* a-InGaZnO4 at a low density of 5.53 g/cm³, O atom (bonded to 1 In, 1 Ga and 1 Zn; 3.83 Å from the defect) at interstitial H (charge -1; as a hydroxyl; nearest metals Ga at 2.3 Å, Ga at 2.4 Å, Ga at 3.0 Å, Ga at 3.0 Å and Ga at 3.1 Å): r2SCAN (remark: not checked against measurements; a learned potential made the glass; metals trap two of the electrons, and in HSE06 such forms are almost never as stable as charge +1; includes a lasting rearrangement of the glass; without the cell's charged background, about 0.2 eV higher per unit of positive charge; with the core hole its sign may differ) initial-state O 1s core-level binding energy shift relative to the O average in the defect-free film 0.13 eV, O 1s binding energy shift in the initial-state approximation, relative to the same atom without the defect 0.36 eV
* initially unpassivated ruthenium (0001) surface with chlorine adsorbed to an areal density of 4.0 atoms/nm², periodic surface cell, 0.76 nm² in area: r²SCAN+rVV10 number of cleaved back bonds in the supercell 0.0
* a-GaZnO (Ga:Zn = 1:5), O atom (bonded to 4 Zn; 3.30 Å from the defect) at an O vacancy (charge 0; the missing O was bonded to 4 Zn; nearest metals Zn at 1.5 Å, Zn at 1.6 Å, Zn at 2.3 Å, Zn at 2.4 Å and Zn at 3.6 Å): r2SCAN (remark: such values missed their lab check; a learned potential made the glass) NQCC C_Q for ¹⁷O -2.40 MHz, EFG asymmetry parameter η 0.28
* the transition state of the gas-phase protolysis MoO2Cl2 + HN(CH3)2 → MoO2(N(CH3)2)Cl + HCl, singlet path: ωB97X-D3(BJ) r(Mo–Cl) for the bond being broken 3.13 Å, Mayer bond order of the breaking Mo–Cl bond 0.26, r(H–N) for the bond being broken 1.42 Å, Mayer bond order of the breaking H–N bond 0.23, Mo-N distance (forming bond) 2.00 Å, Mayer bond order of the forming Mo-N bond 0.79